Relaxed structures from a DFT study of interstitial C at the 30° Shockley partial in Ge (Fd-3m)

They can include metastable forms and reference structures, such as a clean host or a free molecule. Learned potentials proposed many of the starting structures, and made any amorphous part.

The defect in the dipole's cell (CGe576, charge -1, net moment 1 μB), relaxed in r2SCAN:
577
Lattice="21.4749 -19.7064 0.976 20.3655 19.7064 -0.8394 0 0 16.0607" pbc="T T T"
Ge 12.509 9.431 -0.351
Ge 28.777 10.237 -0.269
Ge 14.836 10.285 -0.26
Ge 14.843 12.775 -0.28
Ge 17.226 6.148 -0.169
Ge 26.503 6.956 -0.166
Ge 19.521 9.427 -0.159
Ge 26.473 9.407 -0.184
Ge 17.199 13.543 -0.158
Ge 17.284 3.69 -0.089
Ge 24.254 3.683 -0.055
Ge 24.195 6.138 -0.12
Ge 19.547 6.966 -0.132
Ge 21.844 10.236 -0.144
Ge 21.846 12.695 -0.123
Ge 24.164 13.51 -0.141
Ge 17.247 16.006 -0.097
Ge 24.198 15.968 -0.08
Ge 21.949 2.864 -0.037
Ge 19.601 16.821 -0.046
Ge 19.756 -0.409 0.095
Ge 15.202 0.407 0.082
Ge 22.059 0.408 0.076
Ge 17.584 -3.683 0.228
Ge 19.887 -2.864 0.2
Ge 12.937 -0.429 0.162
Ge 12.965 -2.9 0.294
Ge 26.873 -2.87 0.283
Ge 29.313 -6.962 0.428
Ge 10.743 -6.305 0.47
Ge 31.644 -6.109 0.522
Ge 10.736 -3.898 0.466
Ge 31.635 -3.624 0.463
Ge 8.408 -7.034 0.591
Ge 6.138 -2.901 0.705
Ge 33.989 -2.813 0.796
Ge 6.216 -0.415 0.88
Ge 3.968 0.428 0.976
Ge 41.306 -0.415 1.098
Ge 33.984 -0.36 1.243
Ge 39.029 0.441 1.16
Ge 4.244 2.886 1.207
Ge 6.61 3.685 1.287
Ge 6.652 6.152 1.373
Ge 34.565 3.772 1.51
Ge 34.58 6.214 1.554
Ge 8.999 6.937 1.582
Ge 11.343 10.267 1.633
Ge 13.713 6.138 1.742
Ge 29.944 7.036 1.733
Ge 29.934 9.468 1.732
Ge 9.601 -0.656 1.807
Ge 11.438 2.809 1.758
Ge 32.253 2.988 1.773
Ge 13.758 3.672 1.835
Ge 27.661 6.159 1.846
Ge 16.039 6.973 1.81
Ge 16.019 9.442 1.764
Ge 18.351 10.249 1.84
Ge 25.315 10.224 1.834
Ge 18.465 2.868 1.946
Ge 27.707 3.705 1.915
Ge 20.715 6.145 1.891
Ge 23.032 6.956 1.889
Ge 23 9.412 1.866
Ge 18.36 12.712 1.856
Ge 25.307 12.675 1.852
Ge 20.691 13.522 1.889
Ge 23.067 16.804 1.95
Ge 25.414 2.868 1.966
Ge 20.778 3.687 1.959
Ge 20.738 15.981 1.956
Ge 16.293 -0.414 2.143
Ge 23.224 -0.415 2.1
Ge 29.988 -0.403 2.121
Ge 11.751 0.382 2.142
Ge 18.595 0.414 2.102
Ge 25.51 0.411 2.086
Ge 18.792 -16.794 2.201
Ge 21.111 -15.976 2.18
Ge 21.058 -3.686 2.22
Ge 16.419 -2.869 2.235
Ge 23.368 -2.87 2.227
Ge 21.149 -13.516 2.256
Ge 16.526 -12.675 2.319
Ge 23.472 -12.704 2.272
Ge 16.521 -10.227 2.346
Ge 23.481 -10.243 2.304
Ge 18.834 -9.41 2.303
Ge 25.808 -9.434 2.349
Ge 18.806 -6.957 2.29
Ge 25.788 -6.972 2.33
Ge 21.118 -6.142 2.278
Ge 14.126 -3.703 2.302
Ge 28.064 -3.69 2.331
Ge 14.168 -6.155 2.36
Ge 28.113 -6.155 2.408
Ge 9.577 -3.014 2.442
Ge 30.378 -2.831 2.399
Ge 30.49 -10.284 2.51
Ge 11.885 -9.435 2.49
Ge 11.874 -7.003 2.501
Ge 32.113 0.639 2.467
Ge 32.832 -6.955 2.558
Ge 7.253 -6.227 2.622
Ge 35.18 -6.154 2.724
Ge 7.271 -3.786 2.662
Ge 35.224 -3.688 2.77
Ge 7.574 0.368 2.814
Ge 37.588 -2.879 2.902
Ge 2.849 -0.43 2.968
Ge 0.577 0.421 3.017
Ge 35.582 0.448 3.022
Ge 37.846 -0.413 3.111
Ge 7.802 2.817 3.279
Ge 35.706 2.899 3.449
Ge 10.176 6.074 3.626
Ge 33.432 7.013 3.59
Ge 10.173 3.579 3.691
Ge 31.096 6.286 3.734
Ge 12.511 6.933 3.722
Ge 12.512 9.415 3.667
Ge 31.112 3.879 3.753
Ge 17.217 6.151 3.845
Ge 26.474 9.418 3.839
Ge 14.85 10.231 3.767
Ge 28.784 10.239 3.772
Ge 14.87 12.696 3.764
Ge 14.955 2.858 3.89
Ge 28.875 2.886 3.916
Ge 17.276 3.688 3.928
Ge 24.199 6.141 3.903
Ge 19.541 6.966 3.888
Ge 26.506 6.968 3.862
Ge 19.516 9.429 3.86
Ge 21.84 10.24 3.874
Ge 21.844 12.701 3.895
Ge 17.202 13.526 3.867
Ge 24.168 13.513 3.876
Ge 17.252 15.989 3.94
Ge 24.209 15.974 3.936
Ge 21.952 2.868 3.985
Ge 24.258 3.686 3.971
Ge 19.593 16.812 3.977
Ge 19.785 -0.408 4.112
Ge 26.609 -0.419 4.14
Ge 15.082 0.406 4.132
Ge 22.079 0.412 4.103
Ge 28.867 0.415 4.11
Ge 22.238 -16.813 4.176
Ge 17.643 -15.968 4.228
Ge 24.572 -15.986 4.2
Ge 17.588 -3.69 4.243
Ge 19.889 -2.864 4.217
Ge 12.773 -0.452 4.241
Ge 17.673 -13.513 4.303
Ge 24.625 -13.525 4.281
Ge 19.988 -12.695 4.272
Ge 26.963 -12.717 4.346
Ge 19.99 -10.238 4.305
Ge 22.309 -9.424 4.307
Ge 22.283 -6.967 4.293
Ge 24.603 -6.157 4.321
Ge 17.644 -6.143 4.299
Ge 24.544 -3.699 4.257
Ge 12.968 -2.899 4.319
Ge 26.855 -2.87 4.299
Ge 26.984 -10.247 4.37
Ge 15.363 -9.415 4.364
Ge 15.339 -6.966 4.354
Ge 29.326 -6.954 4.438
Ge 13.066 -10.262 4.451
Ge 29.322 -9.437 4.488
Ge 10.693 -6.167 4.506
Ge 31.662 -6.097 4.525
Ge 10.679 -3.706 4.504
Ge 31.672 -3.602 4.455
Ge 8.401 -7.021 4.623
Ge 6.175 -2.934 4.715
Ge 34.072 -2.854 4.771
Ge 6.386 -0.465 4.837
Ge 34.476 -0.413 5.033
Ge 4.077 0.401 4.955
Ge 32.294 0.624 4.981
Ge 41.235 -0.421 5.123
Ge 38.96 0.421 5.175
Ge 4.253 2.871 5.215
Ge 6.615 3.672 5.283
Ge 6.655 6.142 5.377
Ge 34.596 3.765 5.5
Ge 34.594 6.203 5.566
Ge 9 6.93 5.59
Ge 11.339 10.26 5.642
Ge 32.303 2.976 5.659
Ge 11.407 2.791 5.788
Ge 13.702 6.124 5.765
Ge 16.034 6.953 5.837
Ge 29.969 6.995 5.792
Ge 16.022 9.417 5.797
Ge 29.948 9.436 5.77
Ge 13.74 3.654 5.857
Ge 27.725 3.696 5.926
Ge 20.715 6.145 5.908
Ge 27.67 6.15 5.866
Ge 23.03 6.956 5.907
Ge 22.996 9.411 5.883
Ge 18.348 10.248 5.864
Ge 25.309 10.221 5.856
Ge 18.356 12.715 5.886
Ge 25.299 12.671 5.875
Ge 20.687 13.527 5.91
Ge 30.262 -0.378 6.008
Ge 18.466 2.873 5.963
Ge 25.427 2.864 5.99
Ge 20.779 3.688 5.979
Ge 20.732 15.989 5.98
Ge 23.064 16.81 5.965
Ge 16.327 -0.416 6.116
Ge 23.219 -0.417 6.146
Ge 18.617 0.417 6.098
Ge 25.508 0.408 6.145
Ge 18.763 -16.816 6.213
Ge 21.084 -15.982 6.194
Ge 21.056 -3.689 6.238
Ge 16.422 -2.872 6.243
Ge 23.365 -2.873 6.245
Ge 21.134 -13.524 6.271
Ge 16.53 -12.681 6.327
Ge 23.459 -12.704 6.287
Ge 23.476 -10.243 6.317
Ge 18.833 -9.416 6.318
Ge 18.804 -6.962 6.308
Ge 25.795 -6.966 6.341
Ge 21.115 -6.145 6.295
Ge 14.131 -3.711 6.323
Ge 28.086 -3.675 6.329
Ge 11.578 0.357 6.264
Ge 16.523 -10.232 6.359
Ge 25.806 -9.431 6.364
Ge 14.173 -6.165 6.367
Ge 28.125 -6.146 6.414
Ge 30.416 -2.826 6.39
Ge 30.488 -10.292 6.522
Ge 11.899 -9.473 6.469
Ge 11.883 -7.033 6.459
Ge 32.827 -6.964 6.57
Ge 9.541 -2.997 6.591
Ge 7.242 -6.23 6.654
Ge 35.182 -6.192 6.731
Ge 7.247 -3.792 6.714
Ge 35.221 -3.742 6.772
Ge 37.569 -2.88 6.925
Ge 2.847 -0.42 6.947
Ge 7.396 0.41 6.927
Ge 0.54 0.415 7.023
Ge 37.78 -0.406 7.148
Ge 35.498 0.4 7.107
Ge 9.531 -0.646 7.262
Ge 7.767 2.843 7.309
Ge 35.689 2.851 7.455
Ge 10.166 6.08 7.644
Ge 33.45 6.988 7.614
Ge 10.155 3.588 7.712
Ge 12.503 6.937 7.739
Ge 12.506 9.419 7.682
Ge 31.213 3.649 7.784
Ge 31.163 6.121 7.751
Ge 14.846 10.234 7.788
Ge 28.78 10.228 7.785
Ge 14.858 12.699 7.79
Ge 14.966 2.857 7.904
Ge 28.906 2.873 7.926
Ge 17.28 3.695 7.947
Ge 24.198 6.136 7.92
Ge 17.222 6.154 7.869
Ge 19.543 6.968 7.904
Ge 26.508 6.951 7.879
Ge 19.516 9.428 7.878
Ge 26.474 9.403 7.854
Ge 21.838 10.239 7.891
Ge 21.84 12.698 7.911
Ge 17.188 13.543 7.894
Ge 24.158 13.513 7.893
Ge 21.956 2.863 8.003
Ge 24.264 3.68 7.989
Ge 17.229 16.015 7.974
Ge 24.193 15.971 7.953
Ge 19.578 16.823 8.004
Ge 19.759 -0.41 8.143
Ge 26.785 -0.417 8.112
Ge 15.197 0.409 8.116
Ge 22.065 0.407 8.139
Ge 29.101 0.424 8.052
Ge 22.218 -16.82 8.187
Ge 17.619 -15.983 8.243
Ge 24.561 -15.998 8.204
Ge 19.886 -2.866 8.235
Ge 12.933 -0.428 8.194
Ge 17.664 -13.525 8.317
Ge 24.617 -13.536 8.288
Ge 19.98 -12.703 8.289
Ge 19.99 -10.244 8.32
Ge 22.309 -9.425 8.322
Ge 22.291 -6.965 8.306
Ge 24.612 -6.152 8.332
Ge 17.635 -6.145 8.315
Ge 17.583 -3.689 8.261
Ge 24.559 -3.691 8.265
Ge 12.964 -2.899 8.326
Ge 26.879 -2.874 8.303
Ge 26.957 -12.735 8.354
Ge 26.975 -10.265 8.381
Ge 15.359 -9.428 8.38
Ge 15.33 -6.977 8.371
Ge 29.31 -6.978 8.448
Ge 31.644 -3.646 8.448
Ge 13.055 -10.264 8.471
Ge 29.309 -9.456 8.499
Ge 10.741 -6.301 8.501
Ge 31.636 -6.127 8.536
Ge 10.734 -3.895 8.496
Ge 8.409 -7.04 8.634
Ge 6.132 -2.897 8.737
Ge 34.004 -2.869 8.692
Ge 6.203 -0.412 8.902
Ge 3.95 0.427 8.995
Ge 34.685 -0.558 9.179
Ge 41.185 -0.406 9.173
Ge 38.862 0.436 9.242
Ge 4.233 2.884 9.234
Ge 6.601 3.682 9.314
Ge 6.644 6.147 9.401
Ge 34.615 3.685 9.549
Ge 34.608 6.147 9.592
Ge 8.992 6.931 9.611
Ge 11.331 10.258 9.659
Ge 9.597 -0.652 9.828
Ge 11.436 2.811 9.789
Ge 32.352 2.823 9.809
Ge 13.71 6.141 9.777
Ge 29.993 6.955 9.766
Ge 16.017 9.439 9.824
Ge 29.958 9.409 9.763
Ge 13.755 3.675 9.868
Ge 27.752 3.678 9.944
Ge 20.713 6.143 9.923
Ge 27.687 6.134 9.875
Ge 16.036 6.972 9.858
Ge 23.029 6.957 9.92
Ge 22.999 9.412 9.896
Ge 25.313 10.224 9.865
Ge 18.347 10.252 9.879
Ge 18.354 12.716 9.899
Ge 25.307 12.675 9.881
Ge 20.686 13.525 9.924
Ge 32.545 0.36 9.967
Ge 18.462 2.868 9.979
Ge 25.451 2.856 9.997
Ge 20.776 3.686 9.991
Ge 20.734 15.985 9.992
Ge 23.062 16.807 9.983
Ge 23.299 -0.414 10.137
Ge 30.243 -0.424 10.104
Ge 18.585 0.413 10.138
Ge 25.622 0.401 10.125
Ge 18.736 -16.799 10.245
Ge 21.07 -15.987 10.213
Ge 16.286 -0.416 10.175
Ge 11.746 0.385 10.173
Ge 21.13 -13.526 10.288
Ge 16.533 -12.694 10.349
Ge 23.458 -12.712 10.3
Ge 23.473 -10.25 10.332
Ge 18.834 -9.417 10.332
Ge 18.81 -6.962 10.318
Ge 21.123 -6.142 10.306
Ge 14.124 -3.709 10.33
Ge 21.07 -3.685 10.25
Ge 28.069 -3.702 10.342
Ge 16.417 -2.872 10.265
Ge 23.385 -2.871 10.258
Ge 16.523 -10.241 10.373
Ge 25.801 -9.441 10.376
Ge 25.786 -6.978 10.355
Ge 14.167 -6.163 10.386
Ge 28.112 -6.166 10.427
Ge 30.387 -2.872 10.396
Ge 30.48 -10.293 10.538
Ge 11.894 -9.457 10.498
Ge 11.876 -7.019 10.519
Ge 9.575 -3.008 10.469
Ge 32.811 -6.969 10.585
Ge 7.25 -6.222 10.652
Ge 7.271 -3.781 10.69
Ge 35.147 -3.728 10.722
Ge 35.16 -6.184 10.755
Ge 7.573 0.374 10.833
Ge 37.489 -2.853 10.947
Ge 2.841 -0.426 10.989
Ge 0.566 0.423 11.04
Ge 37.707 -0.383 11.288
Ge 7.801 2.821 11.305
Ge 35.714 3.03 11.617
Ge 33.442 7.011 11.6
Ge 10.173 3.583 11.721
Ge 10.175 6.08 11.656
Ge 12.506 9.428 11.7
Ge 31.196 3.715 11.801
Ge 31.15 6.165 11.769
Ge 12.509 6.943 11.755
Ge 28.792 10.228 11.781
Ge 14.838 10.265 11.818
Ge 14.845 12.745 11.817
Ge 14.952 2.858 11.92
Ge 17.216 6.148 11.883
Ge 24.206 6.137 11.925
Ge 19.539 6.965 11.918
Ge 26.515 6.957 11.88
Ge 19.518 9.426 11.89
Ge 26.481 9.41 11.861
Ge 21.84 10.24 11.903
Ge 21.848 12.7 11.921
Ge 24.171 13.514 11.903
Ge 17.19 13.552 11.9
Ge 21.961 2.864 12.007
Ge 28.918 2.862 11.959
Ge 17.274 3.687 11.961
Ge 24.268 3.68 11.989
Ge 17.221 16.022 11.957
Ge 24.216 15.974 11.961
Ge 19.586 16.817 12.009
Ge 19.798 -0.41 12.131
Ge 33.5 -0.351 12.147
Ge 22.098 0.409 12.115
Ge 29.129 0.41 12.146
Ge 22.227 -16.812 12.202
Ge 24.563 -15.988 12.226
Ge 19.894 -2.866 12.244
Ge 26.802 -0.411 12.172
Ge 15.074 0.405 12.162
Ge 35.692 0.673 12.221
Ge 17.664 -15.923 12.3
Ge 17.691 -13.48 12.349
Ge 24.618 -13.529 12.308
Ge 20.002 -12.673 12.31
Ge 20.002 -10.22 12.338
Ge 22.319 -9.412 12.337
Ge 22.296 -6.954 12.323
Ge 17.646 -6.144 12.326
Ge 24.618 -6.146 12.35
Ge 17.591 -3.691 12.271
Ge 24.571 -3.685 12.287
Ge 12.967 -2.901 12.347
Ge 26.895 -2.871 12.327
Ge 12.766 -0.454 12.271
Ge 26.955 -12.724 12.374
Ge 26.972 -10.259 12.399
Ge 15.365 -9.42 12.39
Ge 15.341 -6.97 12.38
Ge 13.064 -10.264 12.465
Ge 29.306 -9.454 12.517
Ge 29.296 -6.981 12.466
Ge 10.695 -6.172 12.524
Ge 10.678 -3.709 12.527
Ge 31.592 -3.666 12.469
Ge 8.404 -7.029 12.641
Ge 31.618 -6.137 12.556
Ge 33.901 -2.775 12.605
Ge 6.178 -2.928 12.742
Ge 6.4 -0.46 12.856
Ge 4.098 0.407 12.966
Ge 41.306 -0.426 13.178
Ge 39.049 0.409 13.241
Ge 4.259 2.876 13.238
Ge 6.619 3.678 13.31
Ge 6.658 6.149 13.406
Ge 34.588 3.94 13.608
Ge 34.576 6.34 13.631
Ge 9.004 6.941 13.622
Ge 11.342 10.284 13.678
Ge 11.407 2.793 13.818
Ge 32.351 2.987 13.827
Ge 13.701 6.128 13.795
Ge 29.974 6.983 13.781
Ge 16.018 9.43 13.829
Ge 29.95 9.428 13.775
Ge 13.739 3.656 13.887
Ge 27.726 3.689 13.946
Ge 20.717 6.142 13.932
Ge 27.674 6.144 13.885
Ge 16.031 6.961 13.87
Ge 23.032 6.954 13.928
Ge 23 9.409 13.907
Ge 18.349 10.249 13.888
Ge 25.313 10.22 13.877
Ge 18.361 12.715 13.901
Ge 25.304 12.67 13.899
Ge 20.694 13.523 13.936
Ge 18.468 2.867 13.987
Ge 25.429 2.862 14.009
Ge 20.78 3.685 13.999
Ge 20.744 15.983 13.997
Ge 23.077 16.809 13.989
Ge 16.326 -0.418 14.138
Ge 23.247 -0.414 14.146
Ge 18.617 0.413 14.114
Ge 25.547 0.405 14.125
Ge 21.106 -15.968 14.23
Ge 32.578 0.56 14.207
Ge 18.799 -16.811 14.259
Ge 21.149 -13.509 14.305
Ge 23.47 -12.695 14.319
Ge 23.482 -10.234 14.349
Ge 18.812 -6.945 14.338
Ge 21.125 -6.135 14.324
Ge 21.066 -3.681 14.265
Ge 16.422 -2.873 14.27
Ge 23.378 -2.869 14.271
Ge 30.289 -0.369 14.256
Ge 11.577 0.358 14.296
Ge 16.544 -12.641 14.371
Ge 16.533 -10.201 14.394
Ge 18.845 -9.394 14.351
Ge 25.81 -9.427 14.396
Ge 25.796 -6.962 14.376
Ge 14.173 -6.166 14.393
Ge 14.13 -3.712 14.35
Ge 28.092 -3.676 14.376
Ge 30.422 -2.835 14.45
Ge 11.896 -9.466 14.484
Ge 11.881 -7.028 14.481
Ge 28.125 -6.146 14.451
Ge 30.49 -10.278 14.554
Ge 32.819 -6.932 14.6
Ge 9.545 -2.999 14.619
Ge 7.245 -6.229 14.671
Ge 35.134 -6.021 14.741
Ge 7.25 -3.791 14.738
Ge 35.126 -3.487 14.749
Ge 35.748 0.755 14.735
Ge 37.545 -2.836 14.948
Ge 2.917 -0.425 14.969
Ge 0.641 0.423 15.035
Ge 7.397 0.411 14.958
Ge 37.842 -0.387 15.223
Ge 9.532 -0.647 15.297
Ge 7.769 2.845 15.339
C 34.019 0.282 15.482
Ge 35.775 3.073 15.523
Ge 10.158 3.592 15.742
Ge 10.169 6.087 15.675
Ge 33.41 7.073 15.664
Ge 31.141 3.767 15.818
Ge 31.119 6.212 15.794
Ge 12.507 6.945 15.769
Ge 14.969 2.855 15.931
Ge 28.868 2.895 15.971
Ge 28.952 0.438 16.124
Ge 22.253 -16.811 16.213
Ge 24.586 -15.987 16.235
Ge 26.683 -0.418 16.161
Ge 17.714 -15.888 16.282
Ge 24.632 -13.526 16.319
Ge 20.017 -12.657 16.322
Ge 22.296 -6.952 16.339
Ge 17.637 -6.137 16.345
Ge 24.556 -3.688 16.301
Ge 17.708 -13.452 16.357
Ge 26.969 -12.725 16.386
Ge 26.983 -10.255 16.414
Ge 20.009 -10.21 16.353
Ge 15.359 -9.409 16.414
Ge 22.325 -9.406 16.355
Ge 15.331 -6.962 16.403
Ge 24.614 -6.145 16.367
Ge 13.039 -10.202 16.513
Ge 29.318 -9.441 16.535
